First-principles data

r2SCAN meta-GGA gives RhCoFe4Si2 (P-4m2, #115) a net spin moment of 1.3 Bohr magnetons per atom. r2SCAN meta-GGA predicts that AmOS (Cmce, #64) has an oxygen electric field gradient (Vzz) of -0.80 ×10²¹ V/m², an asymmetry parameter of the electric field gradient at O of 0.06, a magnitude of e²qQ/h at the O site of 0.494 MHz, a highest ν_NQR(O) of 0.148 MHz, a sulfur electric field gradient (Vzz) of 24.6 ×10²¹ V/m² and an asymmetry parameter of the electric field gradient at S of 0.00. r2SCAN meta-GGA predicts that Mo5W6Nb (Immm, #71) has an elastic shear modulus of 139 GPa, a tensile modulus of 359 GPa, a Poisson ratio of 0.29, a crystal density of 14.6 g/cm3, a modulus of hydrostatic compression of 288 GPa and a Ranganathan–Ostoja-Starzewski anisotropy index of 0.12. r²SCAN+rVV10 shifted to the HSE06 gap predicts that Sn2SiSe4 (P21/m) has a zero-frequency electronic refractive index of 3.12, an electronic dielectric constant of 9.75, a real refractive index (589 nm) of 3.83, a Δn (long-wavelength limit) of 0.166, a birefringence Δn at 589 nm of 0.595 and a direct absorption onset at α = 1 μm⁻¹ of 1.98 eV. r2SCAN meta-GGA predicts that YPt6Cu (P4/mmm) has an interband imaginary permittivity ε″ at 0.5 eV of 76, an interband imaginary permittivity ε″ at 0.75 eV of 70, an interband imaginary permittivity ε″ at 1 eV of 51, an interband imaginary permittivity ε″ at 1.25 eV of 38, an interband imaginary permittivity ε″ at 1.5 eV of 28 and an interband imaginary permittivity ε″ at 2 eV of 22. r2SCAN meta-GGA predicts that Cu2Rh (Cm, #8) has a first-neighbor distance r(Cu–Cu) of 2.55 Å and a first-neighbor distance r(Rh–Cu) of 2.57 Å. r2SCAN meta-GGA predicts that TiInSe2 (R-3m, #166) has an indium electric field gradient (Vzz) of 7.13 ×10²¹ V/m², an asymmetry parameter of the electric field gradient at In of 0.00, a magnitude of e²qQ/h at the In site of 133 MHz, a highest ν_NQR(In) of 22.2 MHz, a titanium electric field gradient (Vzz) of -2.38 ×10²¹ V/m² and an asymmetry parameter of the electric field gradient at Ti of 0.00. r2SCAN meta-GGA predicts that ZrSc3 (Pmm2, #25) has a Bader partial charge averaged over Sc sites of 0.78 e and a Bader partial charge averaged over Zr sites of -2.22 e.